First-principles data

trigonal Ga2AlN3 in P3m1 / DFT-PBE / lowest zone-center optical phonon frequency (negative if imaginary): 122.5 1/cm / average high-frequency dielectric constant: 5.486
hexagonal AlHg in P-6m2 / DFT-PBEsol / lowest zone-center optical phonon frequency (negative if imaginary): 72.02 1/cm
hcp Mg, +2.25% [11-20] uniaxial strain / DFT (LDA) / lowest zone-center optical phonon frequency (negative if imaginary): 127.9 1/cm
CuPt-ordered GaP0.5As0.5 in R3m, -0.75% biaxial strain parallel to (11-20) / DFT-PBEsol / lowest zone-center optical phonon frequency (negative if imaginary): 65.43 1/cm
ScSbSeTe2, ultrathin sheet, both in-plane lattice constants changed by +2.4% / PET-OMAD-S (machine-learned potential) / lowest zone-center optical phonon frequency (negative if imaginary): 43.89 1/cm
tetragonal KLuSn2O6 in P4/mmm / MACE-MPA-0 (machine-learned potential) / lowest zone-center optical phonon frequency (negative if imaginary): -143.1 1/cm
hexagonal Ge5Sn in P-62m / DFT (LDA) / lowest zone-center optical phonon frequency (negative if imaginary): 47.98 1/cm
trigonal MgCdPI in P3m1, +1% biaxial strain parallel to (0001) / PBE+D3(BJ) / lowest zone-center optical phonon frequency (negative if imaginary): 33.76 1/cm
Si3As4 in P31c / DFT-PBEsol / lowest zone-center optical phonon frequency (negative if imaginary): 50.80 1/cm
PtCuAl in P3m1, at 9 GPa / DFT (r2SCAN) / lowest zone-center optical phonon frequency (negative if imaginary): 92.22 1/cm
tetragonal ZrO2 in P42/nmc, -1.5% biaxial strain parallel to (001) / DFT-PBEsol / lowest zone-center optical phonon frequency (negative if imaginary): 145.1 1/cm / average high-frequency dielectric constant: 5.581 / directionally averaged long-wavelength refractive index: 2.362 / signed birefringence (n_ε − n_ω): -0.089; vs measured: ZrO2 (tetragonal, P42/nmc): refractive index 2.05 (film, visible region, approximate); unstrained ZrO2 (phase not stated): size of the birefringence 0.07; unstrained ZrO2 (tetragonal, P42/nmc): electronic permittivity 4.9 (orientation average)
trigonal ordered AlTe0.25Se0.5S0.25 in P3m1 / PET-MAD-S 1.6+D3(BJ) (machine-learned potential) / lowest zone-center optical phonon frequency (negative if imaginary): 19.75 1/cm
inverse perovskite La3InN, -3% (001) biaxial strain, out-of-plane dimension fixed / DFT-PBEsol / lowest zone-center optical phonon frequency (negative if imaginary): 74.14 1/cm
trigonal PbSnMoO6 in P312 / DFT-PBEsol / lowest zone-center optical phonon frequency (negative if imaginary): -53.51 1/cm
Ga4BAs5 in R3m / GFN1-xTB (tight binding) / lowest zone-center optical phonon frequency (negative if imaginary): 36.03 1/cm
rhombohedral MoSeTe in R3m, -2.4% biaxial strain parallel to (0001) / PET-OMat-S+D3(BJ) (machine-learned potential) / lowest zone-center optical phonon frequency (negative if imaginary): 136.0 1/cm
rhombohedral AlLaFe2O6 in R3 / PET-OMat-S (machine-learned potential) / lowest zone-center optical phonon frequency (negative if imaginary): 101.3 1/cm
cubic W2Pt in Fm-3m, lattice fixed to that of W2Ni / DFT (r2SCAN) / lowest zone-center optical phonon frequency (negative if imaginary): 195.8 1/cm
zinc-blende HgSe in F-43m, +2.4% biaxial strain parallel to (001) / PET-OMat-S (machine-learned potential) / lowest zone-center optical phonon frequency (negative if imaginary): 105.8 1/cm
InGaAl2S6 in R3 / MACE-MPA-0 (machine-learned potential) / lowest zone-center optical phonon frequency (negative if imaginary): 87.68 1/cm
A-type Gd2O3 / PET-OMat-S (machine-learned potential) / lowest zone-center optical phonon frequency (negative if imaginary): 97.96 1/cm
tetragonal ordered Hf0.5Ti0.5N in P4/mmm / PET-MAD-S 1.6 (machine-learned potential) / lowest zone-center optical phonon frequency (negative if imaginary): 164.9 1/cm
NiAl in P213, on the lattice of PtAl / PET-OMAD-S (machine-learned potential) / lowest zone-center optical phonon frequency (negative if imaginary): 115.5 1/cm
hexagonal ordered W0.75Mo0.25S2 in P-6m2, +1% [1-100] uniaxial strain / PBE+D3(BJ) / lowest zone-center optical phonon frequency (negative if imaginary): 20.07 1/cm
HInO2 in Pmn21 / DFT-PBEsol / lowest zone-center optical phonon frequency (negative if imaginary): 100.8 1/cm / average high-frequency dielectric constant: 4.324 / directionally averaged long-wavelength refractive index: 2.079
TiS2 in P-3m1, +1.5% biaxial strain in the (0001) plane / DFT (LDA) / lowest zone-center optical phonon frequency (negative if imaginary): 166.6 1/cm
tetragonal ordered NiZnSb0.5As0.5 in P4mm, -1% [001] uniaxial strain / DFT-PBEsol / lowest zone-center optical phonon frequency (negative if imaginary): 90.25 1/cm
tetragonal HgPbSe2 in P4/mmm, lattice fixed to that of HgPbS2 / DFT-PBEsol / lowest zone-center optical phonon frequency (negative if imaginary): 21.87 1/cm
wurtzite MgO in P63mc, shear strain of +5.4% between the [1-100] and [0001] directions / DFT-PBE / lowest zone-center optical phonon frequency (negative if imaginary): 185.5 1/cm / average high-frequency dielectric constant: 2.989 / directionally averaged long-wavelength refractive index: 1.729; vs measured: unstrained MgO (Fm-3m): refractive index 1.74 (mean index); unstrained MgO (NaCl type, Fm-3m): electronic permittivity 2.95 (infrared reflectivity oscillator fit)
monoclinic Sn3CGe2 in Cm / PET-MAD-S 1.6 (machine-learned potential) / lowest zone-center optical phonon frequency (negative if imaginary): 44.85 1/cm
MoWS4, sheet, +1.5% biaxial strain in its plane / GFN1-xTB (tight binding) / lowest zone-center optical phonon frequency (negative if imaginary): 112.2 1/cm
NbAl2 in I4/mmm, at 9 GPa / DFT-PBEsol / lowest zone-center optical phonon frequency (negative if imaginary): 248.5 1/cm